Calculations on HfTiNb8 (space group Cmmm) (+3% biaxial strain in the (010) plane) with OFR2 yield a mean atomic volume of 18.2 A^3/atom.
With vdW-DF2, we obtain for BaMg₅P₄ (space group #164) (+2.25% uniaxial strain along [1-100]) a mean atomic volume of 23.4 A^3/atom.
Calculations on LaYTl₂Te₄ (space group #10) with PET-MAD-S 1.6 (machine-learned potential) yield a mean atomic volume of 36.8 A^3/atom.
With r2SCAN+D3(BJ), we obtain for Ta₂NbAsN₂ (space group #38) a mean atomic volume of 12.7 A^3/atom.